Bi2FeAlO6 (space group R3), +3% biaxial strain in the (0001) plane, other dimensions held by PBEsol0 (remark: not the ground state) -> max. atomic spin moment m_s 4.192 μ_B
AgNiAsCl (space group R3m), +1.6% biaxial strain in the (0001) plane by DFT (LDA) -> average DOS within approximately ±0.2 eV of the Fermi level 0.639 states/eV per atom, average band velocity magnitude at E_F 3.188 10⁵ m/s